* CdPo (F-43m): Boltzmann transport with scattering in proportion to the density of states (r2SCAN's bands fitted to HSE06's, with spin-orbit coupling) Seebeck coefficient α (no doping, 300 K, 1/τ ∝ DOS) -91 μV/K, S (p = 10²⁰ cm⁻³, T = 300 K, τ⁻¹ ∝ DOS) 45 μV/K